Calculated properties

When La3Y2LuSe3S3 (space group No. 8) is calculated with optB86b-vdW (remark: doubtful: it includes the strain energy of another functional's geometry), the mixing enthalpy with respect to R3m LaYSeS and R3m LaLuSeS is 1.105 meV/atom.